Calculated properties

crystal & symmetry & system & theory & result \\
\hline
orthorhombic Rb$_2$TiF$_5$(010) & Immm, No. 71 & film 15.8 angstroms in thickness & r²SCAN+D3(BJ)-ATM & mean density of states in a window of roughly ±0.2 eV centred on E$_F$ 0.131 states/eV per atom; spin polarization P close to the Fermi level 100 %; largest local spin magnetic moment μ$_{spin}$ 0.865 μB \\
Pt3Ag & R-3m & (11-20) surface, 6.9 Å film & v2-sregTM & mean density of states in a window of roughly ±0.2 eV centred on E$_F$ 1.213 states/eV per atom \\
cubic LiO$_2$ (lithium superoxide) & Pa$\bar{3}$, No. 205 & (001) face, film 12.0 angstroms in thickness & r2SCAN & mean density of states in a window of roughly ±0.2 eV centred on E$_F$ 0.360 states/eV per atom \\
YPd2Sn2 & P4/nmm & (100) surface, 6.6 Å film & PBEsol & mean density of states in a window of roughly ±0.2 eV centred on E$_F$ 0.669 states/eV per atom \\